β-ZrF4 (100) facet, reaction Zr* + 4 F* + C2H6(g) → Zr vacancy + ZrF3(C2H5)(g) + HF(g) at a top Zr atom (originally bonded to 6 F), 1.54 nm² cell | rev-vdW-DF2//r2SCAN+rVV10 (remark: r2SCAN+rVV10 missed its lab check on which materials etch) | overall reaction energy per atom removed 4.95 eV
F-covered monoclinic HfO2(-111), 18.3 F atoms/nm², ligand transfer F* + AlH(CH3)2 → H* + AlF(CH3)2, which hands H to a top Hf atom (originally bonded to 5 F and 3 O), 1.31 nm² cell | HSE06-D3(BJ)//r2SCAN+rVV10 (remark: r2SCAN+rVV10 missed its lab check on barriers; a lower path may exist; other bonds change too; the starting site has a lower form; the surface is metastable, as it has a lower form) | intrinsic activation energy (relative to the adsorbed reactant) 1.08 eV | E_TS relative to the separated reactants -0.80 eV | reverse reaction barrier with the products still adsorbed 1.78 eV | overall activation energy with desorption included, taken as the largest climb from any state to a later one 2.41 eV
H2* → 2 H* on CH2CHCH2-precovered Rh(111) (3.0 CH2CHCH2/nm²), 1.01 nm² cell | RPBE//rev-vdW-DF2 (remark: an adsorbed state may be short-lived; it may split as it lands) | forward barrier E_a,fwd, referenced to the adsorbed reactant 0.13 eV
rutile TiO2 with 2 Ti replaced by Sc and 2 O by F in a supercell of 8 formula units, lowest arrangement found, stress-free, space group P1, the ideal rutile cell's axes a ≤ b, single domain at 0 K and fixed strain | r2SCAN+rVV10 with PBEsol's Born charges and ε∞ (remark: this method missed its lab check; the cell is polar, so this may be a frozen ferroelectric's response; undoped rutile TiO2 comes out much too soft) | average static permittivity ⟨ε_s⟩ 63.5 | static dielectric tensor component ε_aa 72.7 | static relative permittivity along the b axis 71.3 | ε_c(0) 46.4
(2×1)-reconstructed Si0.5Ge0.5(100) with each dimer atom capped by a single H, surface Ge atom (bonded to H and 2 Si, and to F of the adsorbate; level with the adsorbate-free surface's top heavy atom) beside reacted XeF2 (split into Xe (with no bond to the surface), F (on Si) and F (on Ge)), coverage 0.82 per nm² | r2SCAN+rVV10 (remark: one random arrangement of the alloy; other products may be lower) | germanium–hydrogen bond length 1.53 Å | minimum Ge–Si bond length 2.39 Å | length of the longest germanium–silicon bond 2.40 Å | Ge–F bond length to the adsorbate 1.79 Å
gas-phase ligand exchange MoO2(acac)2 + AlH3 → MoH(O)2(acac) + AlH2(acac), acac: acetylacetonate | transition-state theory with Eckart tunneling on PW6B95-D3(BJ)//ωB97X-D3(BJ) (remark: not checked against measurements; in ωB97M-V at 300 °C it's limited by collisions, so only an upper bound; overstated, as the saddle lies below the reactants; a second search found a slower path, over a saddle) | log₁₀ of the second-order rate constant (cm³ molecule⁻¹ s⁻¹) in the infinite-pressure limit at 100 °C -9.4 | log₁₀ of the second-order rate constant (cm³ molecule⁻¹ s⁻¹) in the infinite-pressure limit at 200 °C -9.3 | log₁₀ of the second-order rate constant (cm³ molecule⁻¹ s⁻¹) in the infinite-pressure limit at 300 °C -9.3 | log₁₀ of the second-order rate constant (cm³ molecule⁻¹ s⁻¹) in the infinite-pressure limit at 400 °C -9.6
amorphous SiO2 surface with an OH density of 4.1 nm⁻², reaction [C4H7O2]* + Hf(NMe2)4 → NMe2* + [C4H7O2]Hf(NMe2)3 (Hf(NMe2)4 = tetrakis(dimethylamido)hafnium) at a full inhibitor layer of butanoic acid (bound by nPrCOOH + OH* → C4H7O2* + H2O; 3.4 per nm²), 1.45 nm² cell, gas at 10 Pa | transition-state theory on HSE06-D3(BJ)//r2SCAN+rVV10 (remark: not checked against measurements; an unconfirmed saddle; one patch of a glass that a learned potential made; the separated products may be too high; the slab has a lower form; with estimated vibrations) | log10 of net reaction events per site per second at 150 °C, disregarding competing reactions -15.6 | log10 of net reaction events per site per second at 250 °C, disregarding competing reactions -13.6 | log10 of net reaction events per site per second at 350 °C, disregarding competing reactions -12.3
a stack of pseudomorphic In0.5Ga0.5As on InP(001), interface 2 | TASK (remark: the alloy is an ordered stand-in; the same calculation in HSE06 missed its lab check) | valence band offset (VBM of In0.5Ga0.5As less that of InP) 0.47 eV
unsupported (010) nanosheet comprising 6 cationic layers of orthorhombic Pca21-ZrO2, polar axis c, with 2 × (O replaced by NH) on each face per 27 Å² cell | HSE06 on r2SCAN+rVV10 geometries (remark: not checked against measurements; sensitive to the arrangement of H) | vacuum-level difference ΔE_vac between the two sides (absolute value) 0.00 eV | ionisation potential shift relative to the clean slab (measured from the bulk valence band maximum, averaged over the two faces) -1.53 eV
bare TiN(100), reaction Mo(PhEt)2 → Mo(PhEt)* + PhEt* (Mo(PhEt)2 = bis(ethylbenzene)molybdenum) at a full inhibitor layer of pyridine (bound by pyridine → C5H4N* + ½ H2; 4.5 per nm²), less one molecule per cell,, 1.78 nm² cell | optB88-vdW//r2SCAN+rVV10 (remark: not checked against measurements; from a constrained structure, not a true saddle) | E_a from the adsorbed state 5.30 eV
single Ti adatom at a close-packed step of Cu(100) | r2SCAN+rVV10 | E_step − E_terrace (adatom at the lower step edge) -0.663 eV
single Mo adatom at an A step (with a square microfacet) of Ir(111) | transition-state theory on r2SCAN+rVV10 (remark: this method missed its lab check on barriers) | intralayer hop rate per path on the terrace, 25 °C 460 s⁻¹ | intralayer hop rate per path on the terrace, 100 °C 45000 s⁻¹ | intralayer hop rate per path on the terrace, 250 °C 8.4e+06 s⁻¹ | intralayer hop rate per path on the terrace, 400 °C 1.5e+08 s⁻¹
hexagonal La2O3, Sb(La) defect | DD-RSH-CAM | d_min(Sb–O), q = +2 2.01 Å | distance of the Sb atom from the lattice site, charge +2 0.25 Å | d_min(Sb–O), q = 0 2.01 Å | distance of the Sb atom from the lattice site, charge 0 0.23 Å
bare W(100), one impact of a neutral 8 eV He atom, incident along the normal, on a line that passes 1.19 Å from W at the top and 1.11 Å from W 1.5 Å below the top, slab at 0 K, depths below the host's highest atom, negative above it | r2SCAN molecular dynamics (remark: one trajectory, not a mean) | projectile depth position (t = 0.7 fs) -3.27 Å | projectile depth position (t = 4 fs) -2.62 Å | projectile depth position (t = 7.3 fs) -1.97 Å | projectile depth position (t = 10.8 fs) -1.32 Å | projectile depth position (t = 14.7 fs) -0.70 Å | projectile depth position (t = 19.4 fs) -0.26 Å
diamond cubic Si (space group Fd-3m), interstitial Fe next to interstitial H, net spin 3 μB at charge +2 and 2 μB at charge +1, in a metastable form at charge +2 | HISS (remark: this method missed its lab check) | transition level ε(2+/+) measured from the VBM 0.40 eV | transition level ε(2+/+) measured down from the CBM 1.02 eV
gaseous HfS2, name: hafnium disulfide | ωB97M-V//ωB97X-D3(BJ) (remark: not checked against measurements) | vertical ionization energy 8.56 eV | AIE 8.21 eV | vertical electron affinity (VEA) 2.42 eV | adiabatic electron affinity 2.53 eV | vertical detachment energy of the anion 2.69 eV